{"formula": "α-cristobalite SiO2(101) with 4.9 single silanols per nm²", "case": "Cl atom (in ClH2OSi; bonded to Si) of the adsorbed product of the step O-SiHCl2* + H2O → O-SiHCl(OH)* + HCl (earlier: SiHCl3 binds at O-H and loses Cl as HCl), coverage 0.61 per nm²", "xc": "r2SCAN ΔSCF on r2SCAN+rVV10 geometries", "remark": "its lab check passed, but had no case like this; the product may have lower forms", "Cl 2p3/2 binding energy (referenced to the vacuum level of the adsorbate-free surface, calibrated to one measured line) [eV]": 205.77}
{"formula": "glassy InGaZnO₄", "case": "O atom (neighbours Ga at 1.85 Å (which has 4 O), In at 2.12 Å (5 O), In at 2.19 Å (4 O); 3.22 Å from the defect) at an O vacancy (charge +1; the missing O was bonded to 1 In and 3 Zn; nearest metals Zn at 1.9 Å, Zn at 2.0 Å, In at 2.2 Å, Zn at 2.4 Å and Ga at 3.4 Å)", "xc": "LAK on r2SCAN geometries", "remark": "not checked against measurements; a learned potential made the glass; it may ionize in a larger cell; this form is never the stable one in HSE06", "one-third of the trace of the ¹⁷O hyperfine tensor [MHz]": -102, "principal value of A(¹⁷O) with the smallest magnitude [MHz]": -94.0, "¹⁷O hyperfine coupling Ayy (intermediate-magnitude principal value) [MHz]": -95.0, "principal ¹⁷O hyperfine coupling constant of largest magnitude [MHz]": -117}
{"formula": "Mg-doped antipolar orthorhombic Pbca HfO₂ with 3.12% Mg on the cation sites and 1.56% charge-compensating O vacancies on the O sites", "case": "clamped to the polar phase's (111) plane at -1% biaxial strain, in its own lowest orientation, one quasi-random Hf31MgO63 cell", "xc": "DFT (LDA)", "remark": "not checked against measurements", "energy relative to the polar orthorhombic Pca2_1 film [meV per formula unit]": -18.2}
{"formula": "AuCu I", "case": "r2SCAN structure", "xc": "HSE06 + Boltzmann transport with a constant mean free path", "remark": "not checked against measurements; the lattice has imaginary phonons at 295 K in one or more functionals", "[ρ(B) − ρ(0)]/ρ(0) (orbital, B ⊥ J, mean of three axes, Bλ = 100 T nm) [%]": 0.88, "[ρ(B) − ρ(0)]/ρ(0) (orbital, B ⊥ J, mean of three axes, Bλ = 1000 T nm) [%]": 21, "orbital LMR at B × MFP = 100 T nm (mean of three axes) [%]": 0.11, "orbital LMR at B × MFP = 1000 T nm (mean of three axes) [%]": 1.8}
{"formula": "amorphous In-Ga-Zn-O (In:Ga:Zn = 4:2:3)", "case": "O atom (bonded to 2 In and 1 Zn; 2.92 Å from the defect) at an O vacancy holding one H (charge +1; as H on metal; the missing O was bonded to 1 In, 1 Ga and 2 Zn; nearest metals Ga at 1.7 Å, Zn at 2.1 Å, In at 2.5 Å, Zn at 2.8 Å and Zn at 3.5 Å)", "xc": "HSE06 on r2SCAN geometries", "remark": "such values missed their lab check; a learned potential made the glass", "¹⁷O quadrupolar coupling constant C_Q [MHz]": 4.90}
{"formula": "dissociative (e,2e) reaction of gas-phase MnI yielding Mn⁺ and atomic I", "xc": "CCSD(T)//ωB97X-D3(BJ)", "remark": "not checked against measurements; includes a large, rough spin-orbit shift", "thermodynamic energy threshold E_thr at 0 K [eV]": 9.55}
{"formula": "Zr2Si", "sg": "I4/mcm", "case": "off-center O on Si's site", "xc": "r2SCAN + defect scattering theory", "remark": "not checked against measurements", "isotropic average of the dilute-limit defect resistivity per at.% [μΩ cm per at.%]": 33.7, "dρ_0,a/dc (c → 0) [μΩ cm per at.%]": 39.2, "residual resistivity increase per at.% of defects along [001], dilute limit [μΩ cm per at.%]": 22.5}
{"formula": "α-aluminum(III) oxide", "sg": "R3̄c, No. 167", "case": "complex formed by an oxygen interstitial and an oxygen interstitial, charge +2, spin 1, about C1 symmetry, nucleus: O with 1 O at 1.31 Å and 1 Al at 1.79 Å, part of the defect, 3.4 Å from the atom with the most spin", "xc": "r2SCAN on HSE06 geometries", "remark": "in a test radical the isotropic part was over 25% off the all-electron value", "isotropic ¹⁷O hyperfine constant A_iso [MHz]": -33.4, "axial component of the ¹⁷O hyperfine tensor, (A∥ − A_iso)/2 [MHz]": -45.0}
{"formula": "A15 Mo3Si", "sg": "Pm-3n", "xc": "optB88-vdW//rev-vdW-DF2", "enthalpy of formation at 298 K (harmonic approximation) [eV/atom]": -0.249}
{"formula": "180° domain wall on the (112̄0) plane in wurtzite ZnO", "case": "the armchair inversion boundary, at +1% biaxial strain across the polar axis", "xc": "r2SCAN+rVV10", "remark": "this method missed its lab check", "domain-wall expansion (wall-normal) [pm]": 7}
{"formula": "initially clean Si(100)-p(2×2) (asymmetric dimers) with 3.4 F/nm² added", "case": "recoil ejection of F from the surface, kick along the outward normal to the F atom, which has 1 F-Si bond to the surface and is outermost, 1.18 nm² cell at 0 K", "xc": "DFT (r2SCAN)", "remark": "Bader's method divides the host's own bonds unreliably", "mean Bader charge ⟨q_Si⟩ of its bonding partners before the recoil [e]": 0.83}
{"formula": "adsorbate-free Ru (0001) facet", "case": "C atom (in CO; bonded to O, and to 3 Ru of the surface) of reacted W(CO)6 (split into C5O5W (on Ru) and CO (on Ru)), coverage 0.99 per nm²", "xc": "r2SCAN on r2SCAN+rVV10 geometries", "remark": "other products may be lower", "Bader charge on C in the ground state [e]": 0.66, "final-state Bader charge of C, including the core-hole charge [e]": -0.03, "ΔN_Bader of the adsorbate (core-hole state minus ground state, overestimates charge transfer)": 1.15}
{"formula": "cyclic surface species [CH₂CH₂CH₂CH₂CH₂] on the Si termination of NiSi₂(111)", "xc": "RPBE//rev-vdW-DF2", "remark": "the same calculation in rev-vdW-DF2 missed its lab check", "adsorbate binding energy (negative = attractive) [eV]": 0.21, "formation energy (reference species: CH₄(g), H₂(g)) [eV]": 4.32}
{"formula": "molybdenum (Mo)", "sg": "Im3̄m, No. 229", "case": "substitutional sulfur atom", "xc": "PBEsol + defect scattering theory", "residual resistivity per atomic percent in the dilute limit [μΩ cm per at.%]": 7.95}
{"formula": "gaseous TaCl4(NHMe)", "case": "name: tetrachloro(methylamido)tantalum", "xc": "ωB97X-D3(BJ)", "∠(Cl–Ta–N)_max [degrees]": 118}
{"formula": "surface step MoBr₂* + H* ⟶ MoBr* + HBr* on tetragonal MoSi₂(112) terminated by Si", "xc": "harmonic transition-state theory on r2SCAN+rVV10//rev-vdW-DF2", "remark": "the same calculation in rev-vdW-DF2 missed its lab check on barriers", "log10 k_fwd (s⁻¹ per site, unit coverages) at 200 °C": -9.3, "log10 k_fwd (s⁻¹ per site, unit coverages) at 300 °C": -5.4, "log10 k_fwd (s⁻¹ per site, unit coverages) at 400 °C": -2.6, "300 °C reverse rate constant per site at unit coverages, log10(k/s⁻¹)": 10.8}